{"formula": "RbSn₃", "sg": "P6₃/mmc, no. 194", "xc": "r2SCAN meta-GGA", "rigidity modulus [GPa]": 6, "Young's modulus [GPa]": 16}
{"formula": "Ca₂PbSnTe₄", "sg": "R-3m, no. 166", "xc": "r²SCAN+rVV10", "rigidity modulus [GPa]": 26, "Young's modulus [GPa]": 65}
{"formula": "B₂FeMn₂", "sg": "P4/mbm, no. 127", "xc": "r2SCAN meta-GGA", "rigidity modulus [GPa]": 163, "Young's modulus [GPa]": 393}
{"formula": "Cu2BeGeS4", "sg": "I-4", "xc": "r2SCAN meta-GGA", "rigidity modulus [GPa]": 45, "Young's modulus [GPa]": 117}
{"formula": "BiSb₃Se₆", "sg": "P2₁/m, no. 11", "xc": "r²SCAN+rVV10", "rigidity modulus [GPa]": 10, "Young's modulus [GPa]": 26}
{"formula": "Cu2InAlSeS3", "sg": "P1", "xc": "r2SCAN meta-GGA", "rigidity modulus [GPa]": 30, "Young's modulus [GPa]": 80}
{"formula": "Cr₂O₇Si₂", "sg": "C2/m, no. 12", "xc": "r²SCAN+U+rVV10", "rigidity modulus [GPa]": 90.8, "Young's modulus [GPa]": 236}
{"formula": "Co₄VZn₃", "sg": "P4/mmm, no. 123", "xc": "r2SCAN meta-GGA", "rigidity modulus [GPa]": 90, "Young's modulus [GPa]": 226}
{"formula": "NbO₅Sb", "sg": "C2/c, no. 15", "xc": "r²SCAN+rVV10", "rigidity modulus [GPa]": 105, "Young's modulus [GPa]": 271}
{"formula": "Bi₂SnSr₂", "sg": "Cmc2₁, no. 36", "xc": "r²SCAN+rVV10", "rigidity modulus [GPa]": 14, "Young's modulus [GPa]": 37}
{"formula": "AuSc₃", "sg": "Cmcm, no. 63", "xc": "DFT (PBEsol)", "rigidity modulus [GPa]": 27, "Young's modulus [GPa]": 71}
{"formula": "Cd₁₂Li₃NaSr₂", "sg": "P-6m2, no. 187", "xc": "r2SCAN meta-GGA", "rigidity modulus [GPa]": 20, "Young's modulus [GPa]": 51}
{"formula": "O₁₂P₄Si", "sg": "Pbcn, no. 60", "xc": "r2SCAN meta-GGA", "rigidity modulus [GPa]": 22, "Young's modulus [GPa]": 52}
{"formula": "Sc2RhGa", "sg": "Fm-3m", "xc": "r2SCAN meta-GGA", "rigidity modulus [GPa]": 43, "Young's modulus [GPa]": 114}
{"formula": "AlCHf₃", "sg": "Cmcm, no. 63", "xc": "r2SCAN meta-GGA", "rigidity modulus [GPa]": 109, "Young's modulus [GPa]": 264}
{"formula": "lanthanum dititanate (La₂Ti₂O₇)", "sg": "C2/m, no. 12", "xc": "r2SCAN meta-GGA", "rigidity modulus [GPa]": 26, "Young's modulus [GPa]": 70}
{"formula": "monoclinic dysprosium sesquioxide", "xc": "r2SCAN meta-GGA", "rigidity modulus [GPa]": 71, "Young's modulus [GPa]": 186, "measured": "Dy2O3 (Ia-3): Young's modulus = 170.5 GPa (ceramic, pore-free); Dy2O3 (Mn2O3 type, Ia-3): shear modulus = 64.4 GPa (polycrystal, 298 K, resonance)"}
{"formula": "dineodymium trisulfide (Nd₂S₃)", "sg": "Pnma, no. 62", "xc": "r2SCAN meta-GGA", "rigidity modulus [GPa]": 39, "Young's modulus [GPa]": 100}
{"formula": "K3AsSe3", "sg": "P213", "xc": "r²SCAN+rVV10", "rigidity modulus [GPa]": 9, "Young's modulus [GPa]": 23}
{"formula": "AgLi₂Sn", "sg": "F-43m, no. 216", "xc": "r2SCAN meta-GGA", "rigidity modulus [GPa]": 27, "Young's modulus [GPa]": 69}
{"formula": "GeSc₂Te", "sg": "R-3m, no. 166", "xc": "r²SCAN+rVV10", "rigidity modulus [GPa]": 47, "Young's modulus [GPa]": 115}
{"formula": "Ge₂Pd", "sg": "Pnnm, no. 58", "xc": "r²SCAN+rVV10", "rigidity modulus [GPa]": 49, "Young's modulus [GPa]": 129}
{"formula": "Cs₃NaS₂", "sg": "Ibam, no. 72", "xc": "r²SCAN+rVV10", "rigidity modulus [GPa]": 7, "Young's modulus [GPa]": 19}
{"formula": "AgAsMoO₆", "sg": "P2₁2₁2₁, no. 19", "xc": "r2SCAN meta-GGA", "rigidity modulus [GPa]": 25, "Young's modulus [GPa]": 61}